We ran r²SCAN on Se_Cl in tetragonal Sr2HFCl2 in P-4m2 (1 in 16) (remark: doubtful: two programs disagree under PBEsol) and found that its max. atomic spin moment m_s is 0.628 Bohr magnetons. We ran r2SCAN+D3(BJ) on Bi_Se in a sheet of MgPSe3 (1 in 24) (remark: doubtful) and found that its ionization energy is 5.64 eV. We ran r2SCAN+D4 on orthorhombic K2MgH3F in Immm and found that its V/N is 15.3 Å³ per atom. We ran MS-PBEl on hexagonal CrRu3 in P-6m2 and found that its electronic DOS in a window of about ±0.4 eV centered on the Fermi energy is 1.012 states/eV per atom. We ran HSE03 on the (0 0 1) monoclinic NbRh surface in P2/m (4.5 Å film) and found that its WF is 4.52 eV. When monoclinic Cd4ZnHgS6 in Cm is calculated with GGA-PBEsol, the absorption edge at α = 10 μm⁻¹ is 2.465 eV, the reflectance at 589 nm is 23.06 %, the real part of the complex refractive index at 589 nm is 2.806, the extinction coefficient k at 589 nm is 0.321, the real part of the complex refractive index at 193 nm is 1.972 and the extinction coefficient k at 193 nm is 1.719. We ran AK13 on Co_Cd in orthorhombic Ag2CdSiS4 in Pmn21 (1 in 4) and found that its total magnetic moment per cell is 2.994 Bohr magnetons and its max. atomic spin moment m_s is 2.517 Bohr magnetons. When orthorhombic Ag12In3Sn in Fmmm is calculated with BEEF-vdW, the electronic DOS in a window of about ±0.4 eV centered on the Fermi energy is 0.312 states/eV per atom. When the (0 1 0) orthorhombic MgCdHg3Te5 surface in Imm2 (9.2 Å film) is calculated with GGA-PBEsol, the ionization energy is 5.14 eV. We ran HSE on LuWN3 in C2/c and found that its V/N is 15.0 Å³ per atom. When the (1 1 0) cubic NbRuNiAl surface in F-43m (6.4 Å film) is calculated with SG4, the WF is 4.33 eV. When orthorhombic Al4GeSiO10 in Amm2 is calculated with HSE, the calculated widest DOS gap near the Fermi level E_F is 6.404 eV and the calculated E_gap (HOMO-LUMO) is 6.404 eV. When LaGaAl3 in I4mm is calculated with WC, the electronic DOS in a window of about ±0.2 eV centered on the Fermi energy is 0.507 states/eV per atom. We ran SOGGA on Ta_Zr (next to 6 N) in rhombohedral Hf3Zr2C2N3 in R3m (16.7% Ta) and found that its electronic DOS in a window of about ±0.4 eV centered on the Fermi energy is 0.249 states/eV per atom. When Fe2Ni3 in C2/m is calculated with r²SCAN, the enthalpy of formation is -0.07 eV atom⁻¹. We ran HSE06+D3(BJ) on Zr_Bi (6-fold site) in orthorhombic BiSbTe3 in Pmn21 (1 in 8) and found that its calculated widest DOS gap near the Fermi level E_F is 0.729 eV and its calculated E_gap (HOMO-LUMO) is 0.000 eV. We ran r²SCAN on the (1 1 0) tetragonal Sc3Ni2Ga surface in P4/mmm (11.2 Å film) and found that its electronic DOS in a window of about ±0.2 eV centered on the Fermi energy is 0.709 states/eV per atom. We ran GGA-PBEsol on neutral Si_Ni (4-fold site) in tetragonal La2RuNi3Si4 in P-4m2 (30-atom cell) and found that its electronic DOS in a window of about ±0.4 eV centered on the Fermi energy is 0.525 states/eV per atom. We ran r²SCAN on the (110) surface of Y2PdGa in Fm-3m (9.9 Å film) and found that its E_surf is 1.01 J/m^2. We ran r²SCAN on the (110) surface of SrCoTeO5 in C2/c (10.4 Å film) and found that its magnetization M is 0.38 μB/atom. When the (1 1 0) tetragonal Ti2Nb2CN3 surface in P4mm (6.5 Å film) is calculated with PBEsol+DMFT, the calculated band gap is 0.00 eV. We ran HSE on cubic Cs2KMoCl6 in Fm-3m and found that its calculated band gap is 3.65 eV. We ran r²SCAN on trigonal In5GaP4As2 in P3m1 and found that its calculated widest DOS gap near the Fermi level E_F is 0.568 eV and its calculated E_gap (HOMO-LUMO) is 0.568 eV. We ran OFR2 on monoclinic Sr2ZnGeN in P21/m and found that its electronic DOS in a window of about ±0.2 eV centered on the Fermi energy is 0.550 states/eV per atom.